{"compound": "ordered Hf₀.₅Zr₀.₅O₂", "space_group": "#4", "system": "+3% (010) biaxial strain, out-of-plane dimension fixed", "method": "PBEsol", "mean NN distance [Å]": 2.076, "shortest bond length from Zr to its first coordination sphere [Å]": 2.066, "maximum first-shell bond length around zirconium [Å]": 2.397}
{"compound": "Si6CGe5", "space_group": "P3m1", "system": "+1.6% biaxial strain in the (0001) plane, other dimensions held", "method": "PBE", "mean NN distance [Å]": 2.319, "shortest bond length from Si to its first coordination sphere [Å]": 1.909, "maximum first-shell bond length around silicon [Å]": 2.438}
{"compound": "LiMg₆InO₈", "space_group": "#123", "system": "+1.5% (110) biaxial strain, out-of-plane dimension fixed", "method": "PBE", "mean NN distance [Å]": 2.112, "shortest bond length from Mg to its first coordination sphere [Å]": 2.023, "maximum first-shell bond length around magnesium [Å]": 2.383}
{"compound": "Sb₂Te₃", "system": "2D sheet, -1% in-plane biaxial strain", "method": "PBE", "mean NN distance [Å]": 3.042, "thickness d from the bottommost to the topmost atom [Å]": 7.483, "shortest bond length from Sb to its first coordination sphere [Å]": 3.007, "maximum first-shell bond length around antimony [Å]": 3.185}